Relaxed structures from a DFT study of CoCp2 adsorbed on bare Cu(100)

They can include metastable forms and reference structures, such as a clean host or a free molecule. Learned potentials proposed many of the starting structures, and made any amorphous part.

A slab (C10CoCu64H10, net moment 0.7 μB), relaxed in r2SCAN+rVV10 with the first 32 atoms held:
85
Lattice="10.07 0 0 0 10.07 0 0 0 26" pbc="T T F"
Cu 1.259 1.259 5
Cu 3.776 1.259 5
Cu 6.294 1.259 5
Cu 8.811 1.259 5
Cu 1.259 3.776 5
Cu 3.776 3.776 5
Cu 6.294 3.776 5
Cu 8.811 3.776 5
Cu 1.259 6.294 5
Cu 3.776 6.294 5
Cu 6.294 6.294 5
Cu 8.811 6.294 5
Cu 1.259 8.811 5
Cu 3.776 8.811 5
Cu 6.294 8.811 5
Cu 8.811 8.811 5
Cu 0 0 6.78
Cu 2.518 0 6.78
Cu 5.035 0 6.78
Cu 7.553 0 6.78
Cu 0 2.518 6.78
Cu 2.518 2.518 6.78
Cu 5.035 2.518 6.78
Cu 7.553 2.518 6.78
Cu 0 5.035 6.78
Cu 2.518 5.035 6.78
Cu 5.035 5.035 6.78
Cu 7.553 5.035 6.78
Cu 0 7.553 6.78
Cu 2.518 7.553 6.78
Cu 5.035 7.553 6.78
Cu 7.553 7.553 6.78
Cu 1.259 1.259 8.576
Cu 3.77 1.261 8.567
Cu 6.294 1.259 8.565
Cu 8.819 1.257 8.567
Cu 1.261 3.77 8.567
Cu 3.78 3.78 8.578
Cu 6.291 3.785 8.582
Cu 8.813 3.775 8.572
Cu 1.26 6.294 8.565
Cu 3.785 6.291 8.584
Cu 6.292 6.294 8.594
Cu 8.805 6.295 8.581
Cu 1.257 8.819 8.567
Cu 3.775 8.813 8.572
Cu 6.295 8.805 8.582
Cu 8.811 8.811 8.575
Cu 5.033 0.015 10.301
Cu 7.554 0.011 10.304
Cu -0.001 2.519 10.314
Cu 2.521 2.52 10.314
Cu 5.035 2.505 10.303
Cu 7.555 2.504 10.3
Cu 0.013 5.033 10.302
Cu 2.505 5.035 10.304
Cu 7.575 5.015 10.319
Cu 0.011 7.553 10.303
Cu 2.503 7.555 10.299
Cu 5.014 7.578 10.32
Cu 7.57 7.569 10.33
Cu 2.519 10.069 10.314
Cu 10.068 10.067 10.316
Cu 5.024 5.02 10.352
C 5.502 5.343 12.799
H 7.537 4.408 12.918
H 4.841 4.49 12.867
C 6.932 5.303 12.874
C 5.113 6.717 12.883
C 7.425 6.652 12.883
H 8.463 6.944 12.948
H 4.097 7.083 12.928
C 6.3 7.526 12.898
H 6.331 8.603 12.957
Co 6.239 6.277 14.546
H 7.428 4.299 16.147
H 4.74 4.478 16.155
C 6.852 5.211 16.195
C 5.433 5.303 16.209
C 5.096 6.684 16.208
H 4.098 7.093 16.173
C 7.392 6.536 16.259
H 8.44 6.792 16.256
C 6.309 7.445 16.266
H 6.379 8.521 16.269

A slab (C10CoCu64H10, net moment 0.5 μB), relaxed in r2SCAN+rVV10 with the first 32 atoms held:
85
Lattice="10.07 0 0 0 10.07 0 0 0 26" pbc="T T F"
Cu 1.259 1.259 5
Cu 3.776 1.259 5
Cu 6.294 1.259 5
Cu 8.811 1.259 5
Cu 1.259 3.776 5
Cu 3.776 3.776 5
Cu 6.294 3.776 5
Cu 8.811 3.776 5
Cu 1.259 6.294 5
Cu 3.776 6.294 5
Cu 6.294 6.294 5
Cu 8.811 6.294 5
Cu 1.259 8.811 5
Cu 3.776 8.811 5
Cu 6.294 8.811 5
Cu 8.811 8.811 5
Cu 0 0 6.78
Cu 2.518 0 6.78
Cu 5.035 0 6.78
Cu 7.553 0 6.78
Cu 0 2.518 6.78
Cu 2.518 2.518 6.78
Cu 5.035 2.518 6.78
Cu 7.553 2.518 6.78
Cu 0 5.035 6.78
Cu 2.518 5.035 6.78
Cu 5.035 5.035 6.78
Cu 7.553 5.035 6.78
Cu 0 7.553 6.78
Cu 2.518 7.553 6.78
Cu 5.035 7.553 6.78
Cu 7.553 7.553 6.78
Cu 1.256 1.256 8.574
Cu 3.777 1.255 8.573
Cu 6.297 1.257 8.575
Cu 8.811 1.259 8.578
Cu 1.255 3.776 8.572
Cu 3.777 3.775 8.57
Cu 6.298 3.776 8.572
Cu 8.811 3.777 8.578
Cu 1.255 6.295 8.572
Cu 3.777 6.295 8.57
Cu 6.298 6.295 8.572
Cu 8.811 6.294 8.577
Cu 1.256 8.814 8.575
Cu 3.777 8.815 8.574
Cu 6.296 8.813 8.575
Cu 8.811 8.812 8.578
Cu 0.001 0 10.318
Cu 2.517 0 10.318
Cu 5.035 0 10.318
Cu 7.552 0 10.318
Cu 0.001 2.519 10.317
Cu 2.516 2.515 10.3
Cu 5.037 2.516 10.301
Cu 7.551 2.519 10.318
Cu 0.002 5.035 10.318
Cu 2.517 5.035 10.3
Cu 5.036 5.036 10.302
Cu 7.551 5.035 10.319
Cu 0.001 7.552 10.317
Cu 2.516 7.555 10.301
Cu 5.036 7.554 10.303
Cu 7.551 7.552 10.318
H 2.364 3.382 12.826
H 5.045 3.432 12.844
H 2.312 6.607 12.842
H 4.992 6.66 12.876
C 2.993 3.343 13.707
C 4.407 3.37 13.717
C 2.933 6.656 13.727
C 4.347 6.684 13.746
Co 3.661 5.005 14.729
C 2.544 3.337 15.066
C 4.836 3.381 15.082
C 2.477 6.624 15.084
C 4.77 6.669 15.113
H 1.513 3.346 15.384
H 5.862 3.432 15.415
H 1.445 6.569 15.396
H 5.794 6.654 15.452
C 3.685 3.315 15.917
C 3.612 6.678 15.942
H 3.678 3.326 16.996
H 3.598 6.65 17.02

A slab (C10CoCu64H10, net moment 0.2 μB), relaxed in rev-vdW-DF2 with the first 32 atoms held:
85
Lattice="10.204 0 0 0 10.204 0 0 0 26.3458" pbc="T T F"
Cu 1.276 1.276 5.066
Cu 3.826 1.276 5.066
Cu 6.378 1.276 5.066
Cu 8.928 1.276 5.066
Cu 1.276 3.826 5.066
Cu 3.826 3.826 5.066
Cu 6.378 3.826 5.066
Cu 8.928 3.826 5.066
Cu 1.276 6.378 5.066
Cu 3.826 6.378 5.066
Cu 6.378 6.378 5.066
Cu 8.928 6.378 5.066
Cu 1.276 8.928 5.066
Cu 3.826 8.928 5.066
Cu 6.378 8.928 5.066
Cu 8.928 8.928 5.066
Cu 0 0 6.87
Cu 2.551 0 6.87
Cu 5.102 0 6.87
Cu 7.653 0 6.87
Cu 0 2.551 6.87
Cu 2.551 2.551 6.87
Cu 5.102 2.551 6.87
Cu 7.653 2.551 6.87
Cu 0 5.102 6.87
Cu 2.551 5.102 6.87
Cu 5.102 5.102 6.87
Cu 7.653 5.102 6.87
Cu 0 7.653 6.87
Cu 2.551 7.653 6.87
Cu 5.102 7.653 6.87
Cu 7.653 7.653 6.87
Cu 1.276 1.276 8.686
Cu 3.822 1.276 8.682
Cu 6.378 1.276 8.68
Cu 8.933 1.276 8.682
Cu 1.276 3.822 8.682
Cu 3.823 3.823 8.682
Cu 6.377 3.827 8.685
Cu 8.932 3.823 8.682
Cu 1.276 6.378 8.68
Cu 3.827 6.377 8.685
Cu 6.378 6.378 8.688
Cu 8.928 6.377 8.686
Cu 1.276 8.933 8.682
Cu 3.823 8.933 8.681
Cu 6.377 8.928 8.686
Cu 8.933 8.933 8.681
Cu 5.101 0.007 10.444
Cu 7.654 0.007 10.443
Cu 5.101 2.544 10.443
Cu 7.654 2.544 10.442
Cu 0.007 5.101 10.443
Cu 2.545 5.101 10.444
Cu 5.091 5.091 10.442
Cu 7.665 5.089 10.441
Cu 0.007 7.654 10.442
Cu 2.544 7.654 10.443
Cu 5.089 7.665 10.438
Cu 7.667 7.667 10.437
Cu -0.001 -0.001 10.452
Cu 2.552 -0.001 10.452
Cu -0.001 2.552 10.452
Cu 2.552 2.552 10.452
C 5.59 5.478 13.146
H 7.565 4.397 13.18
H 4.867 4.665 13.176
C 7.017 5.337 13.15
C 7.592 6.651 13.181
C 5.283 6.879 13.173
H 8.654 6.881 13.217
H 4.286 7.312 13.212
C 6.521 7.603 13.195
H 6.626 8.684 13.237
Co 6.395 6.363 14.838
H 7.597 4.367 16.442
H 4.897 4.572 16.434
C 7.026 5.291 16.486
C 5.6 5.399 16.482
C 7.57 6.614 16.518
C 5.262 6.789 16.511
H 8.626 6.871 16.501
H 4.258 7.203 16.489
C 6.48 7.54 16.534
H 6.562 8.623 16.531

A slab (C10CoCu64H10, net moment 0.6 μB), relaxed in vdW-DF2 with the first 32 atoms held:
85
Lattice="10.6168 0 0 0 10.6168 0 0 0 27.4118" pbc="T T F"
Cu 1.327 1.327 5.271
Cu 3.981 1.327 5.271
Cu 6.636 1.327 5.271
Cu 9.289 1.327 5.271
Cu 1.327 3.981 5.271
Cu 3.981 3.981 5.271
Cu 6.636 3.981 5.271
Cu 9.289 3.981 5.271
Cu 1.327 6.636 5.271
Cu 3.981 6.636 5.271
Cu 6.636 6.636 5.271
Cu 9.289 6.636 5.271
Cu 1.327 9.289 5.271
Cu 3.981 9.289 5.271
Cu 6.636 9.289 5.271
Cu 9.289 9.289 5.271
Cu 0 0 7.148
Cu 2.655 0 7.148
Cu 5.308 0 7.148
Cu 7.963 0 7.148
Cu 0 2.655 7.148
Cu 2.655 2.655 7.148
Cu 5.308 2.655 7.148
Cu 7.963 2.655 7.148
Cu 0 5.308 7.148
Cu 2.655 5.308 7.148
Cu 5.308 5.308 7.148
Cu 7.963 5.308 7.148
Cu 0 7.963 7.148
Cu 2.655 7.963 7.148
Cu 5.308 7.963 7.148
Cu 7.963 7.963 7.148
Cu 1.327 1.327 9.036
Cu 3.979 1.327 9.034
Cu 6.636 1.327 9.033
Cu 9.293 1.327 9.034
Cu 1.327 3.979 9.034
Cu 3.976 3.976 9.03
Cu 6.636 3.978 9.032
Cu 9.295 3.976 9.031
Cu 1.327 6.636 9.033
Cu 3.978 6.636 9.032
Cu 6.636 6.636 9.035
Cu 9.294 6.636 9.032
Cu 1.327 9.293 9.034
Cu 3.976 9.296 9.03
Cu 6.636 9.294 9.032
Cu 9.295 9.295 9.031
Cu 5.298 5.296 10.838
Cu 7.974 5.299 10.84
Cu 5.298 7.976 10.838
Cu 7.974 7.973 10.841
Cu 0 0 10.865
Cu 2.655 0 10.865
Cu 5.308 0.005 10.861
Cu 7.964 0.004 10.861
Cu 5.308 2.65 10.861
Cu 0 2.655 10.865
Cu 2.655 2.655 10.865
Cu 7.964 2.651 10.861
Cu 0.004 5.308 10.861
Cu 2.65 5.308 10.86
Cu 0.004 7.964 10.862
Cu 2.65 7.964 10.86
H 5.855 4.451 14.011
H 8.415 5.315 14.014
C 6.176 5.48 14.007
C 7.535 5.939 14.009
H 4.244 6.62 14.027
C 5.322 6.63 14.02
C 7.52 7.373 14.011
C 6.153 7.801 14.02
H 8.386 8.016 14.021
H 5.809 8.822 14.033
Co 6.545 6.635 15.767
H 5.908 4.418 17.496
H 8.448 5.331 17.49
C 6.209 5.453 17.518
C 7.557 5.938 17.513
H 4.255 6.553 17.511
C 5.332 6.585 17.525
C 7.514 7.371 17.526
C 6.139 7.771 17.531
H 8.366 8.03 17.513
H 5.774 8.785 17.523
